Formula, Symmetry, System, Functional, Remark, Result
ZrPt6Ag, P4/mmm, "neutral vacant Pt site (next to 2 Ag, 8 Pt and 2 Zr), 32 atoms/cell", MS2, -, N(E) within ~0.4 eV of EF 0.752 states/eV per atom
δ′-NbN, -, "substitutional Al impurity at the Nb site, site fraction 1/18", DFT-r2SCAN, -, N(E) within ~0.4 eV of EF 0.240 states/eV per atom
ZrTa5Mo6, C2/m, "neutral Ta vacancy (site 3 of 3), 24-atom cell", optB88-vdW, -, N(E) within ~0.4 eV of EF 0.997 states/eV per atom
Ba4Ag2O, P21/m, -, DFT-r2SCAN, -, N(E) within ~0.4 eV of EF 0.718 states/eV per atom
MgZnAl, P31m, "neutral Al-on-Zn antisite (next to 3 Al and 6 Mg), 27 atoms/cell", LAK, -, N(E) within ~0.4 eV of EF 0.296 states/eV per atom
Cs2TcCl4I2, I4/mmm, -, LAK, -, N(E) within ~0.4 eV of EF 0.882 states/eV per atom
Rh5Ni2, I4/mmm, "neutral Ni-on-Rh antisite (site 1 of 3), 35 atoms/cell", DFT-PBEsol, -, N(E) within ~0.4 eV of EF 1.595 states/eV per atom; near-EF spin polarization -8.84 %; net spin magnetisation per cell 4.901 μB; max. atomic spin moment ms 0.434 μB
RhPt4, I4/m, -, rSCAN, -, N(E) within ~0.4 eV of EF 1.554 states/eV per atom
HfZr3CN3, Pm-3m, "neutral N-on-C antisite, 32-atom cell", DFT-r2SCAN, -, N(E) within ~0.4 eV of EF 0.300 states/eV per atom
Zr6Pb2O, P4/mnc, "neutral O self-interstitial, 36 atoms/cell", r²SCAN+rVV10, -, N(E) within ~0.4 eV of EF 0.649 states/eV per atom
NbMo3C2N2, P-6m2, "neutral vacant C site, 32 atoms/cell", r²SCAN+D3(BJ), -, N(E) within ~0.4 eV of EF 0.314 states/eV per atom
Ti3Se4, P63/m, -, GFN1-xTB (tight binding), doubtful: it relaxed to a cell whose proportions differ from the given one's by over 8%, N(E) within ~0.4 eV of EF 2.882 states/eV per atom
Hf3Mn2Ag, P4/mmm, "substitutional Au impurity at the Ag site, site fraction 1/4", DFT-PBEsol, -, N(E) within ~0.4 eV of EF 0.870 states/eV per atom
TiAl3-type Pd3In, I4/mmm, "substitutional Pt impurity at the In site, site fraction 1/8", DFT-PBEsol, -, N(E) within ~0.4 eV of EF 0.782 states/eV per atom
Ti8N4O, P-4m2, "neutral Ti vacancy (next to 3 N), 26-atom cell", DFT-HSE06, -, N(E) within ~0.4 eV of EF 0.413 states/eV per atom
LaCoGa6, P4/mmm, "In substituting for Ga (next to 2 Co and 3 Ga), 1 in 24", DFT-PBEsol, -, N(E) within ~0.4 eV of EF 0.412 states/eV per atom
Ni6Sb, P4/mmm, -, DFT-r2SCAN, -, N(E) within ~0.4 eV of EF 0.985 states/eV per atom; near-EF spin polarization -58.51 %; max. atomic spin moment ms 0.897 μB
Ti2MoSi2, P4/mbm, "substitutional Cr impurity at the Mo site, site fraction 1/6", DFT (LDA), -, N(E) within ~0.4 eV of EF 0.550 states/eV per atom
Ti5Co3, P63/mcm, "neutral vacant Co site, 32 atoms/cell", DFT-r2SCAN, -, N(E) within ~0.4 eV of EF 1.088 states/eV per atom
Ti3NbMn4, Pmmm, "substitutional Cd impurity at the Mn site (next to 4 Nb and 4 Ti), 6.25% Cd doping", DFT-r2SCAN, "doubtful: the average over energy may be far from the value at the Fermi level itself, and can even change the other way", N(E) within ~0.4 eV of EF 0.719 states/eV per atom
CaCu4Al7Pb, P1, middle dopant–dopant configuration, DFT-r2SCAN, -, N(E) within ~0.4 eV of EF 0.260 states/eV per atom; E_int of the pair (< 0 for attraction) -0.279 eV
ZrCo3Si2, C2/m, "neutral Zr-on-Co antisite (site 1 of 5), 36 atoms/cell", r²SCAN+rVV10, -, N(E) within ~0.4 eV of EF 0.601 states/eV per atom
ordered Ta2.5Nb1.5CN, P3m1, "neutral vacant Nb site (site 2 of 3), 48 atoms/cell", DFT (LDA), -, N(E) within ~0.4 eV of EF 0.417 states/eV per atom
Y3AlN, Cmcm, -, r²SCAN+SOC, -, N(E) within ~0.4 eV of EF 0.660 states/eV per atom
Sr2In3, Fdd2, -, DFT-HSE06, -, N(E) within ~0.4 eV of EF 0.432 states/eV per atom
FeBiO4, Cmmm, -, r²SCAN+rVV10, -, N(E) within ~0.4 eV of EF 0.128 states/eV per atom; near-EF spin polarization 66.50 %; max. atomic spin moment ms 4.045 μB
Ta7Mo, P2/m, "substitutional Nb impurity at the Ta site (site 2 of 4), site fraction 1/28", rev-vdW-DF2, -, N(E) within ~0.4 eV of EF 1.232 states/eV per atom
WAlC2, P3m1, -, r²SCAN+rVV10, -, N(E) within ~0.4 eV of EF 0.359 states/eV per atom
MgNiAu6, P4/mmm, -, DFT-HSE06, -, N(E) within ~0.4 eV of EF 0.291 states/eV per atom
Sc2AsSe, P63/mmc, "substitutional Bi impurity at the Sc site, 6.25% Bi doping", DFT-HSE06, -, N(E) within ~0.4 eV of EF 0.361 states/eV per atom
Ba3Ga2, P4/mbm, "neutral Kr interstitial, 30 atoms/cell", GAM, -, N(E) within ~0.4 eV of EF 1.214 states/eV per atom
Pt7Ni5, P2/m, "neutral Ni-on-Pt antisite (next to 7 Ni and 5 Pt), 24-atom cell", DFT-HSE06, -, N(E) within ~0.4 eV of EF 0.397 states/eV per atom; near-EF spin polarization -16.36 %; net spin magnetisation per cell 15.86 μB; max. atomic spin moment ms 1.345 μB